Computed values

amorphous Si3N4 with 4.3 NH2 and 4.3 NH per 100 Å² of surface, bis(ethylcyclopentadienyl)ruthenium adsorbed on a full inhibitor layer of dichlorodimethylsilane (bound by SiMe2Cl2 + H* → SiC2H6Cl* + HCl; 2.6 per nm²), less one molecule per cell,, in-plane cell area 1.16 nm² by transition-state theory on ωB97M-V//r2SCAN+rVV10 (remark: not checked against measurements; one patch of a glass that a learned potential made; the slab has a lower form; with estimated vibrations) -> Arrhenius activation energy of molecular desorption (250 °C) 0.96 eV, log10 of the rate constant of molecular desorption in s⁻¹ (150 °C) 6.7, log10 of the rate constant of molecular desorption in s⁻¹ (250 °C) 9.0, log10 of the rate constant of molecular desorption in s⁻¹ (350 °C) 10.4
amorphous SiO2 with a methylated surface, used as a model of SiOCH, having 2.8 Si-CH3 and 1.4 OH per square nanometer, pyrrole adsorbed, in-plane cell area 1.45 nm² by transition-state theory on HSE06-D3(BJ)//r2SCAN+rVV10 (remark: not checked against measurements; one patch of a glass that a learned potential made; the slab may have a lower form) -> Arrhenius activation energy of molecular desorption (250 °C) 0.63 eV, log10 of the rate constant of molecular desorption in s⁻¹ (150 °C) 8.6, log10 of the rate constant of molecular desorption in s⁻¹ (250 °C) 10.1, log10 of the rate constant of molecular desorption in s⁻¹ (350 °C) 11.0, log10 of the rate constant of molecular desorption in s⁻¹ (450 °C) 11.7
amorphous Al2O3 with 7.2×10¹⁴ OH/cm², bis(cyclopentadienyl)dihydridomolybdenum adsorbed on a full inhibitor layer of (dimethylamino)trimethylsilane (bound by SiMe3(NMe2) + H* → SiC3H9* + C2H7N; 2.7 per nm²), in-plane cell area 1.11 nm² by transition-state theory on ωB97M-V//r2SCAN+rVV10 (remark: not checked against measurements; one patch of a glass that a learned potential made; the slab has a lower form; with estimated vibrations) -> Arrhenius activation energy of molecular desorption (250 °C) 0.65 eV, log10 of the rate constant of molecular desorption in s⁻¹ (150 °C) 9.2, log10 of the rate constant of molecular desorption in s⁻¹ (250 °C) 10.8, log10 of the rate constant of molecular desorption in s⁻¹ (350 °C) 11.7
amorphous HfO2 with 6.7×10¹⁴ OH/cm², (cyclopentadienyl)tris(dimethylamido)hafnium adsorbed on a full inhibitor layer of butylamine (bound by BuNH2 + OH* → C4H10N* + H2O; 4.2 per nm²), in-plane cell area 1.19 nm² by transition-state theory on optB88-vdW//r2SCAN+rVV10 (remark: not checked against measurements; one patch of a glass that a learned potential made; with estimated vibrations) -> Arrhenius activation energy of molecular desorption (250 °C) 1.01 eV, log10 of the rate constant of molecular desorption in s⁻¹ (150 °C) 7.1, log10 of the rate constant of molecular desorption in s⁻¹ (250 °C) 9.4, log10 of the rate constant of molecular desorption in s⁻¹ (350 °C) 10.9
pristine W(110), MoOCl4 adsorbed on a full inhibitor layer of bis(dimethylamino)dimethylsilane (bound by SiMe2(NMe2)2 → SiC4H12N* + C2H6N*; 1.3 per nm²), less one molecule per cell,, in-plane cell area 1.48 nm² by transition-state theory on optB88-vdW//r2SCAN+rVV10 (remark: not checked against measurements; its electronic state is in doubt; with estimated vibrations) -> Arrhenius activation energy of molecular desorption (400 °C) 5.20 eV, log10 of the rate constant of molecular desorption in s⁻¹ (250 °C) -32.1, log10 of the rate constant of molecular desorption in s⁻¹ (400 °C) -20.9, log10 of the rate constant of molecular desorption in s⁻¹ (550 °C) -13.9
pristine Mo(110), (dimethylamino)dimethyl(3,3,3-trifluoropropyl)silane adsorbed, in-plane cell area 1.12 nm² by transition-state theory on r2SCAN+rVV10 -> Arrhenius activation energy of molecular desorption (250 °C) 1.45 eV, log10 of the prefactor of molecular desorption in s⁻¹ (250 °C) 19.9, log10 of the rate constant of molecular desorption in s⁻¹ (150 °C) 2.5, log10 of the rate constant of molecular desorption in s⁻¹ (250 °C) 5.9, log10 of the rate constant of molecular desorption in s⁻¹ (350 °C) 8.1, log10 of the rate constant of molecular desorption in s⁻¹ (450 °C) 9.7
amorphous TiO2 with 4.1×10¹⁴ OH/cm², bis(acetylacetonato)dioxomolybdenum adsorbed, in-plane cell area 1.46 nm² by transition-state theory on optB88-vdW//r2SCAN+rVV10 (remark: not checked against measurements; a lower, reacted state exists; one patch of a glass that a learned potential made) -> Arrhenius activation energy of molecular desorption (250 °C) 1.77 eV, log10 of the rate constant of molecular desorption in s⁻¹ (150 °C) -0.6, log10 of the rate constant of molecular desorption in s⁻¹ (250 °C) 3.5, log10 of the rate constant of molecular desorption in s⁻¹ (350 °C) 6.2, log10 of the rate constant of molecular desorption in s⁻¹ (450 °C) 8.1
native oxide of molybdenum, modeled as amorphous MoO3 with 4.1 OH per nm², tricarbonyl(1,3-cyclohexadiene)ruthenium adsorbed, in-plane cell area 1.46 nm² by transition-state theory on HSE06-D3(BJ)//r2SCAN+rVV10 (remark: not checked against measurements; an electron probably moves on adsorption; one patch of a glass that a learned potential made) -> Arrhenius activation energy of molecular desorption (250 °C) 0.78 eV, log10 of the rate constant of molecular desorption in s⁻¹ (150 °C) 8.9, log10 of the rate constant of molecular desorption in s⁻¹ (250 °C) 10.7, log10 of the rate constant of molecular desorption in s⁻¹ (350 °C) 11.9, log10 of the rate constant of molecular desorption in s⁻¹ (450 °C) 12.7
pristine Ru(0001), tris(dimethylamino)silane adsorbed on a full inhibitor layer of aniline (bound by aniline → C6H6N* + ½ H2; 1.9 per nm²), less one molecule per cell,, in-plane cell area 1.57 nm² by transition-state theory on r2SCAN+rVV10 (remark: not checked against measurements; with estimated vibrations) -> Arrhenius activation energy of molecular desorption (250 °C) 1.37 eV, log10 of the prefactor of molecular desorption in s⁻¹ (250 °C) 21.0, log10 of the rate constant of molecular desorption in s⁻¹ (150 °C) 4.7, log10 of the rate constant of molecular desorption in s⁻¹ (250 °C) 7.8, log10 of the rate constant of molecular desorption in s⁻¹ (350 °C) 9.9
bare C54-TiSi2(001), bis(acetylacetonato)dicarbonylruthenium adsorbed, 1.57 nm² cell by transition-state theory on rev-vdW-DF2//r2SCAN+rVV10 (remark: not checked against measurements; a lower, reacted state exists; includes a rearrangement of the surface; the adsorbed molecule has a nearly broken bond; the slab has a lower form) -> Arrhenius activation energy of molecular desorption (250 °C) 4.28 eV, log10 of the rate constant of molecular desorption in s⁻¹ (150 °C) -28.7, log10 of the rate constant of molecular desorption in s⁻¹ (250 °C) -18.9, log10 of the rate constant of molecular desorption in s⁻¹ (350 °C) -12.3, log10 of the rate constant of molecular desorption in s⁻¹ (450 °C) -7.6
AlN(0001), with NH2 on three in four of the top Al atoms and NH3 on the rest, bis(cyclopentadienyl)dimethylhafnium adsorbed, 1.00 nm² cell by transition-state theory on rev-vdW-DF2//r2SCAN+rVV10 (remark: not checked against measurements; the polar slab has an unscreened field) -> Arrhenius activation energy of molecular desorption (250 °C) 0.48 eV, log10 of the rate constant of molecular desorption in s⁻¹ (150 °C) 11.5, log10 of the rate constant of molecular desorption in s⁻¹ (250 °C) 12.6
bare Cu(111), RuO4 adsorbed on a full inhibitor layer of butanoic acid (bound by nPrCOOH → C4H7O2* + ½ H2; 6.1 per nm²), 1.48 nm² cell by transition-state theory on optB88-vdW//r2SCAN+rVV10 (remark: not checked against measurements; it binds more strongly between the inhibitors; the adsorbed precursor is ionized, so this holds only at about one per cell; with estimated vibrations) -> Arrhenius activation energy of molecular desorption (250 °C) 0.59 eV, log10 of the rate constant of molecular desorption in s⁻¹ (150 °C) 8.3, log10 of the rate constant of molecular desorption in s⁻¹ (250 °C) 9.7, log10 of the rate constant of molecular desorption in s⁻¹ (350 °C) 10.6
amorphous Ta2O5 with 4.7×10¹⁴ OH/cm², tetrakis(dimethylamido)hafnium adsorbed on a full inhibitor layer of trimethoxy(propyl)silane (bound by Si(nPr)(OMe)3 + H* → SiC5H13O2* + CH4O; 1.6 per nm²), in-plane cell area 1.27 nm² by transition-state theory on HSE06-D3(BJ)//r2SCAN+rVV10 (remark: not checked against measurements; one patch of a glass that a learned potential made; the slab has a lower form; with estimated vibrations) -> Arrhenius activation energy of molecular desorption (250 °C) 0.88 eV, log10 of the rate constant of molecular desorption in s⁻¹ (150 °C) 8.6, log10 of the rate constant of molecular desorption in s⁻¹ (250 °C) 10.6, log10 of the rate constant of molecular desorption in s⁻¹ (350 °C) 12.0
Cu2O(100) model of the Cu native oxide, with 5.6 bridging OH sites per nm², tricarbonyl(trimethylenemethane)ruthenium adsorbed on a full inhibitor layer of bis(dimethylamino)dimethylsilane (bound by SiMe2(NMe2)2 + H* → SiC4H12N* + C2H7N; 1.4 per nm²), less one molecule per cell,, in-plane cell area 1.43 nm² by transition-state theory on r2SCAN+rVV10 (remark: not checked against measurements; with estimated vibrations) -> Arrhenius activation energy of molecular desorption (250 °C) 0.67 eV, log10 of the prefactor of molecular desorption in s⁻¹ (250 °C) 17.6, log10 of the rate constant of molecular desorption in s⁻¹ (150 °C) 9.6, log10 of the rate constant of molecular desorption in s⁻¹ (250 °C) 11.1, log10 of the rate constant of molecular desorption in s⁻¹ (350 °C) 12.2
disordered RuO2/Ru(0001) with 3.8 OH nm⁻², a stand-in for ruthenium's native oxide, MoCl5 adsorbed on a full inhibitor layer of (dimethylamino)trimethylsilane (bound by SiMe3(NMe2) + H* → SiC3H9* + C2H7N; 2.5 per nm²), less one molecule per cell,, in-plane cell area 1.57 nm² by transition-state theory on r2SCAN+rVV10 (remark: not checked against measurements; one patch of a glass that a learned potential made; with estimated vibrations) -> Arrhenius activation energy of molecular desorption (400 °C) 1.48 eV, log10 of the prefactor of molecular desorption in s⁻¹ (400 °C) 19.0, log10 of the rate constant of molecular desorption in s⁻¹ (250 °C) 4.8, log10 of the rate constant of molecular desorption in s⁻¹ (400 °C) 7.9, log10 of the rate constant of molecular desorption in s⁻¹ (550 °C) 10.0
a-WO3 with 4.1 OH/nm² (W native oxide model), bis(ethylcyclopentadienyl)ruthenium adsorbed on a full inhibitor layer of trimethoxy(propyl)silane (bound by Si(nPr)(OMe)3 + H* → SiC5H13O2* + CH4O; 2.0 per nm²), less one molecule per cell,, in-plane cell area 1.46 nm² by transition-state theory on optB88-vdW//r2SCAN+rVV10 (remark: not checked against measurements; one patch of a glass that a learned potential made; with estimated vibrations) -> Arrhenius activation energy of molecular desorption (250 °C) 1.28 eV, log10 of the rate constant of molecular desorption in s⁻¹ (150 °C) 2.9, log10 of the rate constant of molecular desorption in s⁻¹ (250 °C) 5.9, log10 of the rate constant of molecular desorption in s⁻¹ (350 °C) 7.9